- Hg3MgTe4 (space group #215), anion: Te: r²SCAN+rVV10 reaction energy for hydrolysis to H2Te -0.59 eV per H₂O
- Zr5Te4 (space group I4/m), anion: Te: r²SCAN reaction energy for hydrolysis to H2Te -0.50 eV per H₂O
- GdLiTe2 (space group #166), anion: Te: r²SCAN reaction energy for hydrolysis to H2Te -0.55 eV per H₂O
- ZnCd2Hg2Te5 (space group #119), anion: Te: r²SCAN+rVV10 reaction energy for hydrolysis to H2Te 0.52 eV per H₂O
- SnZrTe4 (space group #36), anion: Te: HSE06+D3 reaction energy for hydrolysis to H2Te 0.02 eV per H₂O